First-principles data

Within r²SCAN+U, NiSiO₃ in C2/c (at 300 K) is found to have a median speed of heat-carrying phonons along the lowest-κ direction of 2.6 km/s and a median τph (heat carriers, lowest-κ direction) of 5.6 ps.
Within r²SCAN+rVV10, PdSeO₃ in C2/m (at 300 K) is found to have an upper cut-off frequency enclosing 50% of the integrated spectral thermal conductivity κ(ω) of 50 cm^-1 and an upper cut-off frequency enclosing 90% of the integrated spectral thermal conductivity κ(ω) of 207 cm^-1.
ErSCl in Pmmn (at 600 K) was studied in r²SCAN+rVV10, where its upper cut-off frequency enclosing 50% of the integrated spectral thermal conductivity κ(ω) equals 47 cm^-1 and its upper cut-off frequency enclosing 90% of the integrated spectral thermal conductivity κ(ω) equals 130 cm^-1.
Within r²SCAN and r²SCAN+rVV10, BaBS3 in P1 is found to have a refractive index for light polarized at θ = 76° from z and φ = 20° from x of 1.915, a refractive index for light polarized at θ = 23° from z and φ = −105° from x of 2.124 and a refractive index for light polarized at θ = 72° from z and φ = 114° from x of 2.264.
Positive charge carriers (holes) in Sr₃Al₂Si₂ in Immm was studied in HSE06 + SOC, where its Seebeck coefficient (1e+18 cm⁻³ doping, 300 K) equals -2 μV K⁻¹, its Seebeck coefficient (1e+19 cm⁻³ doping, 300 K) equals -2 μV K⁻¹, its Seebeck coefficient (1e+20 cm⁻³ doping, 300 K) equals -2 μV K⁻¹ and its Seebeck coefficient (1e+21 cm⁻³ doping, 300 K) equals -5 μV K⁻¹.
Electrons in the conduction band of Ca₄SbPO in I4mm was studied in HSE06 + SOC, where its (S²σ/τ)_max at T = 300 K equals 2.8 ×10¹⁰ W/(m K² s), its (S²σ/τ)_max at T = 600 K equals 8.5 ×10¹⁰ W/(m K² s) and its (S²σ/τ)_max at T = 900 K equals 19 ×10¹⁰ W/(m K² s).
Within r²SCAN+rVV10, AgAlSe₂ in P4₂/m (at 300 K) is found to have a lattice thermal conductivity along the a axis within a single 100 nm grain of 0.87 W m-1 K-1, a b-axis κph within one 100 nm crystallite of 0.87 W m-1 K-1 and a κL along c in a single 100 nm grain of 3.3 W m-1 K-1.
AgZn₂AlTe₄ in I4̄2m was studied in r²SCAN + SOC, where its number density of carriers of each sign without doping at 900 K equals 2.9e+15 cm^-3.
Within DFT-r2SCAN, monoclinic CoGe in C2/m is found to have an energy below which phonons contribute half of the electrical resistivity at 77 K of 14 meV.
Holes in La4Ga2O9 in P21/c was studied in DFT-HSE06 (remark: The holes are so heavy that they may hop rather than move in bands, which the calculation assumes), where its Seebeck coefficient (1e+18 cm⁻³ doping, 600 K) equals 817 μV K⁻¹, its Seebeck coefficient (1e+19 cm⁻³ doping, 600 K) equals 619 μV K⁻¹, its Seebeck coefficient (1e+20 cm⁻³ doping, 600 K) equals 421 μV K⁻¹ and its Seebeck coefficient (1e+21 cm⁻³ doping, 600 K) equals 223 μV K⁻¹.
NaNd₃GeS₇ in P6₃ was studied in DFT-r2SCAN, where its frequency of the strongest IR mode equals 234 cm^-1, its intensity of the strongest infrared line equals 1718 km/mol, its summed IR intensity ΣI_IR equals 5062 km/mol and its ωLO,max equals 436 cm^-1.
Sr₂RhZrO₆ in P1̄ was studied in DFT-r2SCAN (remark: has imaginary modes; without LO-TO splitting), where its highest phonon wavenumber at q = 0 (without LO–TO splitting) equals 802 cm^-1.
Within r²SCAN + SOC, electrons in the conduction band of LiMnO₄·3H₂O in P6₃mc (remark: The electrons are so heavy that they may hop rather than move in bands, which the calculation assumes) is found to have a Seebeck coefficient (1e+18 cm⁻³ doping, 300 K) of -860 μV K⁻¹, a Seebeck coefficient (1e+19 cm⁻³ doping, 300 K) of -662 μV K⁻¹, a Seebeck coefficient (1e+20 cm⁻³ doping, 300 K) of -464 μV K⁻¹ and a Seebeck coefficient (1e+21 cm⁻³ doping, 300 K) of -268 μV K⁻¹.
Electrons in the conduction band of Cu₂HgSnTe₃S in Cm was studied in HSE06 + SOC, where its Seebeck coefficient (1e+18 cm⁻³ doping, 900 K) equals -133 μV K⁻¹, its Seebeck coefficient (1e+19 cm⁻³ doping, 900 K) equals -204 μV K⁻¹ and its Seebeck coefficient (1e+20 cm⁻³ doping, 900 K) equals -116 μV K⁻¹.
PbS₂ in Pa3̄ was studied in r²SCAN + SOC (remark: The undoped crystal's own electrons and holes change the coefficient by 10 μV/K or more up to 10¹⁹ per cm³ at 900 K, and the second set's often at heavier doping and lower temperature too. Those values hang on the gap, and on giving electrons and holes the same relaxation time. r2SCAN usually makes a gap too narrow. HSE06 gives these bands a gap of 1.00 eV), where its intrinsic S at 600 K equals 429 μV K⁻¹ and its intrinsic S at 900 K equals 321 μV K⁻¹.
Within r²SCAN + SOC, CuSbAs2 in I-42d (remark: The undoped crystal's own electrons and holes change the coefficient by 10 μV/K or more up to 10²⁰ per cm³ at 300 K, up to 10²⁰ at 600 K and up to 10²¹ at 900 K, and the second set's often at heavier doping and lower temperature too. Those values hang on the overlap, and on giving electrons and holes the same relaxation time. r2SCAN can close a real gap. HSE06 gives these bands no gap) is found to have a thermopower S (undoped, a direction, 300 K) of 8 μV K⁻¹, a thermopower S (undoped, a direction, 600 K) of 8 μV K⁻¹, a thermopower S (undoped, a direction, 900 K) of 7 μV K⁻¹, a Seebeck coefficient along c at zero doping and T = 300 K of -7 μV K⁻¹, a Seebeck coefficient along c at zero doping and T = 600 K of -14 μV K⁻¹ and a Seebeck coefficient along c at zero doping and T = 900 K of -13 μV K⁻¹.